Calculations on YHf2Zr3N6 in C2/m with DFT-r2SCAN yield a shear modulus μ of 161 GPa, an E-modulus of 398 GPa, a transverse contraction ratio of 0.23, a mass per unit volume of 9.08 g/cm³, a K of 250 GPa and a universal anisotropy index A^U of 0.23.

With DFT-r2SCAN, we obtain for Sc2CuGa3 in Pmm2, #25 a shear modulus μ of 65.6 GPa, an E-modulus of 160 GPa, a transverse contraction ratio of 0.22, a mass per unit volume of 5.90 g/cm³, a K of 92.7 GPa and a universal anisotropy index A^U of 0.35.